Computed values

- HgZn₄S₄Se (No. 160): MACE-MPA-0 (machine-learned potential) formation energy from the elements -0.64 eV per atom
- Pb₂CrO₄ (No. 142): PBE+U length of lattice vector a 5.417 Å, c lattice constant 27.24 Å
- CdSn₂ZnO₄ (No. 99), at 3 GPa: PBE+D3(BJ) (remark: doubtful: the gap is so narrow that the bands may be inverted) harmonic average of the effective mass of holes over crystal directions 1.128 mₑ
- ordered Ta₀.₅Nb₀.₅N (No. 187), +3% biaxial strain in the (11-20) plane: PBE length of lattice vector a 3.031 Å, c lattice constant 5.766 Å, density 11.19 g cm⁻³, mean NN distance 2.234 Å, distance from nitrogen to the closest atom in its first coordination shell 2.231 Å, maximum first-shell bond length around nitrogen 2.288 Å